| formula | symmetry | case | method | remark | result |
|---|---|---|---|---|---|
| MnNiCu2 | I4/mmm | - | PBEsol+DMFT | - | largest lasting moment of a d shell in the paramagnet 3.573 μB; largest instantaneous moment of a d shell 3.710 μB |
| Al4C2SSe | I-4 | +3.6% shear strain between [100] and [001] | evGW0@r²SCAN | - | computed smallest direct gap 2.480 eV |
| RaS2 | C2/c, #15 | ε_biax = +1.6% in the (001) plane, all other strains zero | HSE06 | - | computed band gap 2.91 eV |
| CaO3 | Aea2, #41 | (001) biaxial strain, ε = +1% | r2SCAN | without LO-TO splitting | highest zone-center phonon 930 cm⁻¹ |
| NiIrCo2 | F222, #22 | - | HSE06 | - | volume 12.2 Å³ per atom |
| Sr2CaSnTe3Se | Pm, #6 | - | r2SCAN | - | density 4.887 g/cm³; mean distance to the nearest neighbour 3.122 Å; lattice constant a 7.922 Å; lattice constant b 4.546 Å; lattice constant c 7.962 Å; β of the conventional cell 109.4 ° |
| Mn2InC2 | Cmmm, #65 | - | HSE06 | not the ground state | computed band gap 0.00 eV |
| VNbP2 | Pmc21 | - | PBEsol | - | formation energy -0.91 eV per atom |